1. Cl2CsHgNO3 (P6_3/mmc, #194): r²SCAN with spin–orbit coupling energy separation of the spin-split valence bands 0.00 meV, valence-band spin-splitting strength α_v 0.00 eV Å, spin-splitting energy ΔE (CB) 0.00 meV, spin-splitting strength α in the conduction band 0.00 eV Å
2. RhTe6I3 (R-3c): r²SCAN with spin–orbit coupling energy separation of the spin-split valence bands 0.00 meV, valence-band spin-splitting strength α_v 0.00 eV Å, spin-splitting energy ΔE (CB) 0.00 meV, spin-splitting strength α in the conduction band 0.00 eV Å
3. C12H9BrN2O (P-1, #2): r²SCAN with spin–orbit coupling energy separation of the spin-split valence bands 0.00 meV, valence-band spin-splitting strength α_v 0.00 eV Å, spin-splitting energy ΔE (CB) 0.00 meV, spin-splitting strength α in the conduction band 0.00 eV Å
4. C14H12N2O4 (P-1, #2): r²SCAN with spin–orbit coupling energy separation of the spin-split valence bands 0.00 meV, valence-band spin-splitting strength α_v 0.00 eV Å, spin-splitting energy ΔE (CB) 0.00 meV, spin-splitting strength α in the conduction band 0.00 eV Å
5. AsCd2Cs2P (P4mm, #99): r²SCAN with spin–orbit coupling energy separation of the spin-split valence bands 0.00 meV, spin-splitting energy ΔE (CB) 0.00 meV
6. InPt2SbTi2 (I-42d, #122): r²SCAN with spin–orbit coupling energy separation of the spin-split valence bands 0.00 meV, spin-splitting energy ΔE (CB) 0.00 meV
7. stibnite diantimony trisulfide (Pnma, #62): r²SCAN with spin–orbit coupling energy separation of the spin-split valence bands 0.00 meV, valence-band spin-splitting strength α_v 0.00 eV Å, spin-splitting energy ΔE (CB) 0.00 meV, spin-splitting strength α in the conduction band 0.00 eV Å
8. Ce2N5TiY (Cmc2_1, #36): r²SCAN with spin–orbit coupling energy separation of the spin-split valence bands 0.00 meV, valence-band spin-splitting strength α_v 0.09 eV Å, spin-splitting energy ΔE (CB) 8 meV
9. RbInI4 (R3c): r²SCAN with spin–orbit coupling energy separation of the spin-split valence bands 0.00 meV, spin-splitting energy ΔE (CB) 0.00 meV
10. CuInHfSeS2 (Cmcm): r²SCAN with spin–orbit coupling energy separation of the spin-split valence bands 0.00 meV, valence-band spin-splitting strength α_v 0.00 eV Å, spin-splitting energy ΔE (CB) 0.00 meV, spin-splitting strength α in the conduction band 0.00 eV Å
11. YAgO2 (Pnma): r²SCAN with spin–orbit coupling energy separation of the spin-split valence bands 0.00 meV, valence-band spin-splitting strength α_v 0.00 eV Å, spin-splitting energy ΔE (CB) 0.00 meV, spin-splitting strength α in the conduction band 0.00 eV Å
12. CaCl12Cs4Sn3 (Im-3m, #229): r²SCAN with spin–orbit coupling energy separation of the spin-split valence bands 0.00 meV, valence-band spin-splitting strength α_v 0.00 eV Å, conduction-band split-off energy 0.42 eV, spin-splitting energy ΔE (CB) 0.00 meV, spin-splitting strength α in the conduction band 0.00 eV Å
13. AlBi2K3 (Ibam, #72): r²SCAN with spin–orbit coupling energy separation of the spin-split valence bands 0.00 meV, valence-band spin-splitting strength α_v 0.00 eV Å, spin-splitting energy ΔE (CB) 0.00 meV, spin-splitting strength α in the conduction band 0.00 eV Å
14. BaCl8Fr6 (Fm-3m, #225): r²SCAN with spin–orbit coupling energy separation of the spin-split valence bands 0.00 meV, valence-band spin-splitting strength α_v 0.00 eV Å, spin-splitting energy ΔE (CB) 0.00 meV, spin-splitting strength α in the conduction band 0.00 eV Å
15. CaSbO2Br (P21/m): r²SCAN with spin–orbit coupling energy separation of the spin-split valence bands 0.00 meV, valence-band spin-splitting strength α_v 0.00 eV Å, spin-splitting energy ΔE (CB) 0.00 meV, spin-splitting strength α in the conduction band 0.00 eV Å
16. C14H17F2NO4 (P-1): r²SCAN with spin–orbit coupling energy separation of the spin-split valence bands 0.00 meV, valence-band spin-splitting strength α_v 0.00 eV Å, spin-splitting energy ΔE (CB) 0.00 meV, spin-splitting strength α in the conduction band 0.00 eV Å